formula  space group  system  theory  remark  result
Cl adatom on a freestanding 1T-phase HfSe2 monolayer  -  -  r²SCAN+rVV10 + SOC  depends on the cell's size; one charge is never the lowest in HSE06 (negative U); such values missed their lab check  trap level Et − Ev (1+/0) -0.37 eV; trap depth Ec − Et (1+/0) 1.15 eV; (+1/0) charge transition level relative to the vacuum level -6.09 eV
Ga-Zn-O in the amorphous phase (Ga:Zn at. ratio 5:1)  -  Ga atom (bonded to 4 O; 3.63 Å from the defect) at an O vacancy holding two H (charge 0; as two H on metals; the missing O was bonded to 2 Ga and 2 Zn; nearest metals Zn at 1.8 Å, Ga at 2.0 Å, Ga at 2.1 Å, Zn at 2.3 Å and Ga at 3.3 Å)  r2SCAN  such values missed their lab check; a learned potential made the glass; the sign means little, as η is near 1  ⁷¹Ga quadrupole coupling constant (C_Q) -11.9 MHz; EFG tensor asymmetry 0.93
amorphous InGaZnO4 of low density (4.75 g/cm³)  -  O atom (bonded to 1 In and 2 Zn; 3.32 Å from the defect) at interstitial H (charge -1; as H on metal; nearest metals In at 1.7 Å, Zn at 3.2 Å, Ga at 3.4 Å, Ga at 3.7 Å and Zn at 3.8 Å)  LAK on r²SCAN geometries  such values missed their lab check; a learned potential made the glass; usually not the lowest form at this charge  ¹⁷O quadrupolar coupling constant C_Q 3.89 MHz
single-silanol-terminated (101) surface of α-cristobalite SiO2 with a hydroxyl density of 4.9 nm⁻²  -  etch step (*O)3Si(CF3) + HF(g) → (*O)2SiF(CF3) + *OH (HF breaking the Si-O back bond), 1.63 nm² surface cell  transition-state theory on HSE06-D3(BJ)//r²SCAN+rVV10 with a ωB97M-V cluster correction  r2SCAN+rVV10 missed its lab check on barriers  log10(r/s⁻¹) for barrier crossing per vacant site from the gas at 1 Torr and 25 °C -14.9; log10(r/s⁻¹) for barrier crossing per vacant site from the gas at 1 Torr and 250 °C -7.5; log10(r/s⁻¹) for barrier crossing per vacant site from the gas at 1 Torr and 600 °C -3.5; log10 of the rate constant in s⁻¹ for reaction from the adsorbed state at 25 °C -12.3; log10 of the rate constant in s⁻¹ for reaction from the adsorbed state at 250 °C -1.8; log10 of the rate constant in s⁻¹ for reaction from the adsorbed state at 600 °C 3.8
m-HfO2  -  N-on-O substitution complexed with a N-on-O substitution, charge +1, spin 1/2, on the O site with 3 Hf at a mean 2.08 Å and the O site with 3 Hf at a mean 2.08 Å, about C1 symmetry, nucleus: N with 1 N at 1.36 Å and 3 Hf at 2.19 to 2.20 Å, part of the defect, 1.36 Å from the atom with the most spin  DD-PBE0 on HSE06 geometries  -  a_iso(¹⁴N) 3.24 MHz; ¹⁴N anisotropic hyperfine constant b (A∥ = a + 2b) 12.8 MHz; Voronoi atomic spin population ρ 0.242 electrons
thermal Ru ALD recipe on Ru(0001) with Ru(trimethylenemethane)(p-cymene) dosed first and (CH3)2NNH2 second  -  doses: 10 Pa for 2 s then 100 Pa for 10 s, with 5 s purges, cymene: p-cymene, tmm: trimethylenemethane  a mean-field microkinetic model on r²SCAN+rVV10//rev-vdW-DF2 (worse than guessing on published processes)  this model missed its lab check; the model has no sink for the precursor's carbon, so any that stays limits growth; no growth of Ru, with solid C favoured; that may be false, as this functional puts deposition too far uphill  net Ru gain per ALD cycle at a substrate temperature of 100 °C 0.00 atoms/nm²; net Ru gain per ALD cycle at a substrate temperature of 200 °C 0.00 atoms/nm²; net Ru gain per ALD cycle at a substrate temperature of 300 °C 0.00 atoms/nm²; net Ru gain per ALD cycle at a substrate temperature of 400 °C 0.00 atoms/nm²
gas-phase reaction Si(iPr)Cl3 → SiCl3 + iPr  -  -  PBE0-D3(BJ)  -  bond dissociation enthalpy at 298 K 347.0 kJ/mol; reaction entropy at 298 K and 1 bar 196 J/(mol K)
hydroxylated β-Ga2O3(010), with 5.8 terminal OH and 5.8 bridging OH per nm², after replacing 5.8 OH per nm² by Br  -  1.37 nm² cell  r²SCAN+rVV10  -  mean Bader charge before modification of surface Ga bonded to 1 Br of the added atoms 1.97 e; ⟨q_Bader⟩ after modification, surface Ga coordinated by 1 added Br 1.85 e; starting mean length of the surviving Ga–O back bonds at surface Ga to which 1 added Br will be bonded 1.898 Å; average length of the unbroken Ga–O back bonds after surface modification, for surface Ga atoms with 1 added Br attached 1.888 Å
Si(111)-H surface with 6.9 nm⁻² of additional adsorbed H on top of one H per top Si atom  -  1.15 nm² surface cell  HSE06//r²SCAN+rVV10  a rebuilt layer, which a real surface needn't reach; r2SCAN+rVV10 missed its lab check on level shifts  E_VBM − E_vac of the slab -5.31 eV; LUMO level of the slab relative to vacuum -3.48 eV
β-Si3N4(0001) surface with 6.0 NH2 and 6.0 NH groups per nm²  -  Ta atom (in Cl4H5HfN3Ta; bonded to 2 N and 4 Cl) of the adsorbed product of the step Hf-N-H* + TaCl5 → Hf-N-TaCl4* + HCl (earlier: HfCl4 binds at N-H and loses Cl as HCl, then NH3 replaces the grafted group's Cl with NH2, releasing HCl (three times)), surface coverage 0.67 nm⁻²  PBEsol ΔSCF on r²SCAN+rVV10 geometries  not checked against measurements; the product may have lower forms; less sure for a transition metal in a compound  shift in Ta 4f7/2 core ionisation energy relative to tantalum attached to 5 Cl in TaCl5 gas -4.39 eV
diffusion of the O vacancy along the (10-14) twin boundary in corundum Al2O3  -  q = +2 e  PBEsol  not checked against measurements; no finite-size charge correction; the two grains differ in potential  activation energy for migration along [-12-10] 0.97 eV; activation energy for migration along [-2021] 0.89 eV; minimum migration barrier over directions, relative to the bulk value -0.96 eV
HfB2  P6/mmm, #191  Cu-on-Hf substitution  PBEsol on r²SCAN geometries  not checked against measurements; may not be converged with the cell's size  E_sol(Cu), μ_Cu = E_bulk(Cu), μ_Hf = E_bulk(Hf) 4.96 eV
H-covered 3C-SiC(001)-2×1  -  band of the Si-H stretch of SiH bonded to two C and Si (one mode per cell) at the reacting site after the step CH3(g) + H* → CH4(g) (at a surface Si atom), cell area 1.5 nm²  rev-vdW-DF2  the product may have lower forms  harmonic frequency 2096 cm⁻¹
Al  Fm-3m, #225  Cu-S complex (substitutional Cu and off-center substitutional S on two Al sites), 108-site cell, d_pair = 4.34 Å, site-to-site distance 3.99 Å, no host neighbors in common, CN(S–Al) = 3  r2SCAN  -  minimum S-Al distance 2.39 Å; distance of the sulfur atom from its nominal lattice position 0.67 Å
cyclo[C(CHCH2)CHCHCHCH]* → cyclo[C(CCH2)CHCHCHCH]* + H* on Al/Ir-terminated IrAl(110)  -  -  optB88-vdW//rev-vdW-DF2  not checked against measurements  ΔE of reaction with adsorbates at infinite separation 0.51 eV
TiSi2  Fddd, #70  migration of the Si vacancy, self-diffusion, lattice parameters ordered a < b < c  optB86b-vdW on r²SCAN geometries  not checked against measurements; activation energies built on it missed their lab check  Em in the (001) plane 0.39 eV; upper bound on the 3D migration barrier 0.67 eV